1. H at the symmetric Σ5 (210)[001] tilt GB in W (bcc), interstitial solute, areal density 1.11 nm⁻²: r2SCAN shortest H-W distance 1.96 Å, Bader charge of the H solute -0.53 e, expansion normal to the boundary, relative to the clean one 0.02 Å